{"formula": "neutral Mg atom interacting with a neutral Zr atom in vacuum", "case": "b = 0 trajectory on the lowest electronic state found, as a function of relative translational energy", "xc": "scalar-relativistic PBE0", "remark": "not checked against measurements", "minimum interatomic separation R_min in a collision at 1 eV [Å]": 2.204, "minimum interatomic separation R_min in a collision at 3 eV [Å]": 1.967, "minimum interatomic separation R_min in a collision at 10 eV [Å]": 1.616, "minimum interatomic separation R_min in a collision at 30 eV [Å]": 1.308, "minimum interatomic separation R_min in a collision at 100 eV [Å]": 0.993, "minimum interatomic separation R_min in a collision at 300 eV [Å]": 0.717}
{"formula": "neutral N atom interacting with a neutral Si atom in vacuum", "case": "b = 0 trajectory on the lowest electronic state found, as a function of relative translational energy", "xc": "scalar-relativistic ωB97M-V", "remark": "not checked against measurements; the basis may hold a barely bound electron too tightly", "minimum interatomic separation R_min in a collision at 3000 eV [Å]": 0.1746}
{"formula": "neutral Cu atom interacting with a neutral Cd atom in vacuum", "case": "b = 0 trajectory on the lowest electronic state found, as a function of relative translational energy", "xc": "scalar-relativistic MP2", "remark": "not checked against measurements", "minimum interatomic separation R_min in a collision at 1 eV [Å]": 1.979, "minimum interatomic separation R_min in a collision at 3 eV [Å]": 1.824, "minimum interatomic separation R_min in a collision at 10 eV [Å]": 1.597, "minimum interatomic separation R_min in a collision at 30 eV [Å]": 1.364, "minimum interatomic separation R_min in a collision at 100 eV [Å]": 1.101, "minimum interatomic separation R_min in a collision at 300 eV [Å]": 0.854}
{"formula": "neutral Mn atom interacting with a neutral Cd atom in vacuum", "case": "b = 0 trajectory on the lowest electronic state found, as a function of relative translational energy", "xc": "scalar-relativistic PBE0", "remark": "not checked against measurements", "minimum interatomic separation R_min in a collision at 1 eV [Å]": 2.344, "minimum interatomic separation R_min in a collision at 3 eV [Å]": 2.031, "minimum interatomic separation R_min in a collision at 10 eV [Å]": 1.690, "minimum interatomic separation R_min in a collision at 30 eV [Å]": 1.401, "minimum interatomic separation R_min in a collision at 100 eV [Å]": 1.087, "minimum interatomic separation R_min in a collision at 300 eV [Å]": 0.830}
{"formula": "neutral Nb atom interacting with a neutral La atom in vacuum", "case": "b = 0 trajectory on the lowest electronic state found, as a function of relative translational energy", "xc": "scalar-relativistic MP2", "remark": "not checked against measurements; far from CCSD(T), as second order isn't enough", "minimum interatomic separation R_min in a collision at 3 eV [Å]": 1.774, "minimum interatomic separation R_min in a collision at 10 eV [Å]": 1.654}
{"formula": "an isolated pair of neutral B and Ag atoms", "case": "lowest electronic state found, head-on collision, by centre-of-mass energy", "xc": "scalar-relativistic Hartree-Fock", "remark": "not checked against measurements", "minimum interatomic separation R_min in a collision at 1 eV [Å]": 1.719, "minimum interatomic separation R_min in a collision at 3 eV [Å]": 1.544, "minimum interatomic separation R_min in a collision at 10 eV [Å]": 1.281, "minimum interatomic separation R_min in a collision at 30 eV [Å]": 1.038, "minimum interatomic separation R_min in a collision at 100 eV [Å]": 0.800, "minimum interatomic separation R_min in a collision at 300 eV [Å]": 0.598}
{"formula": "neutral Ne atom interacting with a neutral Ge atom in vacuum", "case": "b = 0 trajectory on the lowest electronic state found, as a function of relative translational energy", "xc": "scalar-relativistic MP2", "remark": "not checked against measurements; less sure, as one determinant describes the pair poorly", "minimum interatomic separation R_min in a collision at 300 eV [Å]": 0.645}
{"formula": "neutral B atom interacting with a neutral Zn atom in vacuum", "case": "b = 0 trajectory on the lowest electronic state found, as a function of relative translational energy", "xc": "scalar-relativistic Hartree-Fock", "remark": "not checked against measurements", "minimum interatomic separation R_min in a collision at 1 eV [Å]": 1.767, "minimum interatomic separation R_min in a collision at 3 eV [Å]": 1.542, "minimum interatomic separation R_min in a collision at 10 eV [Å]": 1.250, "minimum interatomic separation R_min in a collision at 30 eV [Å]": 0.970, "minimum interatomic separation R_min in a collision at 100 eV [Å]": 0.705, "minimum interatomic separation R_min in a collision at 300 eV [Å]": 0.517}